Calculated properties

[r2SCAN] monoclinic Li3Ag2Cl6 in C2/m, no. 12: calculated E_CBM − E_VBM in the gapped spin channel = 4.36 eV
[r2SCAN] monoclinic RbH2Cl3 in C2/c, no. 15: hole effective mass along the a axis = 2.0 m₀, effective hole mass parallel to b = 4.0 m₀, out-of-plane hole effective mass (⊥ ab) = 30 m₀